- hydroxylated m-ZrO₂(1̄11) at a bridging OH coverage of 4.5 nm⁻², I atom (bonded to Si) of intact adsorbed SiH2I2, surface coverage 0.75 nm⁻²: r2SCAN ΔSCF on r2SCAN+rVV10 geometries (remark: its lab check passed, but had no case like this; at best metastable, as a reacted form is lower; a bond of the surface opens) I 3d5/2 BE (vs. E_vac of the adsorbate-free surface, one-point calibration to experiment) 623.27 eV
- t-PbTiO₃(001) (space group P4mm) between Ni-terminated NiAl(001) electrodes in short circuit, 16-cation-plane film, TiO₂-terminated at the bottom and PbO-terminated at the top, NiAl (CsCl type) strained to the film in-plane lattice, sharp interfaces, single domain, polarization up, toward the top electrode: r2SCAN+rVV10 (remark: not checked against measurements) bulk-normalized out-of-plane polarization at the film's midplane 93 %
- a single Cr adatom on bare β-Si3N4(0001): r2SCAN+rVV10 (remark: the adatom is metastable, as it's lower once it enters or rearranges the surface; it lies within the top layers, so is no ordinary adatom; functionals disagree on its spin; the surface is metastable, as it has a lower form) nearest-neighbor N distance at the lowest-energy site 2.10 Å, adatom z coordinate at its ground-state site, with the clean surface's topmost atom at z = 0 0.17 Å, q_Bader at the most stable adsorption site 1.20 e, magnitude of the adatom's Hirshfeld magnetic moment (spin only) at the lowest-energy site 3.72 μB
- atomic H on Rh(111) pre-covered by 1,1,1,5,5,5-hexafluoropentane-2,4-dionate at 1.3 per nm², 1.57 nm² cell, hfac: hexafluoroacetylacetonate: rev-vdW-DF2 (remark: this method missed its lab check on clean surfaces; the clean surface's cell may differ in width) adsorption energy relative to that on the clean surface (positive = destabilized) 0.02 eV
- ZB indium(III) phosphide, interstitial In (Inᵢ), μ_tot(q = +2) = 1 μB, μ_tot(q = +1) = 0 μB: r2SCAN (remark: such barriers missed their lab check, and real ones can be far lower) classical electron capture barrier at charge +2 from the configuration coordinate diagram 0.18 eV, electron capture barrier from Marcus theory (initial charge state +2) 0.10 eV, height of the crossing point above the initial-state minimum in the configuration coordinate diagram, hole capture at q = +1 0.22 eV, non-radiative hole-capture barrier by Marcus theory, starting from charge state +1 0.29 eV
- Mo(CO)₆* → Mo(CO)₅* + CO* on tetragonal MoSi₂(112) (Si-terminated) with 4.8 H/nm² preadsorbed, simulation cell of 1.65 nm² in the surface plane: rev-vdW-DF2 (remark: this method missed its lab check on clean surfaces' barriers; any barrier to entering the layer is left out) saddle-point energy with respect to the gaseous reactant 0.20 eV
- elementary step NH₃* → NH₂* + H* on Ir(111) precovered with 1.9 cyclopentadienyl groups per nm², simulation cell of 1.61 nm² in the surface plane: harmonic transition-state theory on r2SCAN+rVV10//rev-vdW-DF2 (remark: the same calculation in rev-vdW-DF2 missed its lab check on clean surfaces' barriers; the layer has a lower arrangement that the search missed; any barrier to entering the layer is left out) log10(reaction probability per collision from the gas) at 300 °C, site blocking by the layer ignored -3.0
- O_i near the a-HfO₂/a-SiO₂ interface, depth 1.0 Å in a-HfO₂ from interface 2, q = +2: 2 Hf and 1 O neighbours, q = -2: 2 Hf and 1 Si neighbours: HSE06 (remark: one site in one model; the defect moves or rebonds away from this site) total spin moment in charge state 0 0.00 μB, O–Si bond length, the shortest bond of the O atom, in charge state 0 1.645 Å, q_IAO(O), charge state 0 -0.89 e
- Pt (platinum) (Fm3̄m, no. 225), unsupported 0.68-nm-thick nanosheet with (111) faces, made, slab of 3 atomic layers, ordered Cl adlayer (7.5 atoms/nm²) on the top surface, 300 K, transport along [12̄1]: RPBE on rescaled PBEsol geometries (remark: not checked against measurements; the adsorbed atoms are so close that they probably repel and overlap) ballistic-limit G/W (chemical potential shift Δμ = -0.2 eV) 13.3 G₀/nm, ballistic-limit G/W (chemical potential shift Δμ = -0.1 eV) 13.9 G₀/nm, ballistic-limit G/W (chemical potential shift Δμ = +0.1 eV) 12.2 G₀/nm, ballistic-limit G/W (chemical potential shift Δμ = +0.2 eV) 10.9 G₀/nm
- zinc-blende GaAs (F-43m), B on Ga's site next to a vacancy of As, charge 0, spin 1/2, about Cs symmetry, nucleus: Ga with 4 As at 2.45 to 2.49 Å, 3.92 Å from the atom with the most spin, mean of 2 alike: HSE06 (remark: this charge is never the stable one; the isotropic part lacks core polarization) ⁶⁹Ga A-tensor eigenvalue of least magnitude 47.4 MHz, intermediate-magnitude principal value of the ⁶⁹Ga hyperfine tensor 48.0 MHz, ⁶⁹Ga principal hyperfine coupling constant (largest in magnitude) 51.4 MHz
- amorphous In-Ga-Zn-O (In:Ga:Zn = 3:1:2), Zn atom (bonded to 4 O; 3.00 Å from the defect) at an O vacancy with one H 4.0 Å away (charge -1; as H on metal; the missing O was bonded to 2 In and 2 Zn; the metals nearest to the vacant site are In at 1.3 Å, In at 1.7 Å, In at 2.8 Å, Zn at 3.8 Å and Ga at 3.8 Å): LAK on r2SCAN geometries (remark: such values missed their lab check; a learned potential made the glass; metals trap two of the electrons, and in HSE06 such forms are almost never as stable as charge +1) electric quadrupole interaction constant C_Q(⁶⁷Zn) -10.5 MHz
- germanium-I, Al–As defect pair (AlGe–AsGe), ground-state configuration in each charge state: r2SCAN relaxation volume in charge state 0 2.9 Å³, strain derivative of the formation energy in charge state 0 under tensile biaxial strain in the (001) plane -17 meV/%, rate of change of the formation energy with uniaxial-stress tensile strain along [110], q = 0, lowest value over orientations -10 meV/%, dE_f/dε for uniaxial stress ∥ [110] (ε > 0 in tension, q = 0, max. over orientations) -6 meV/%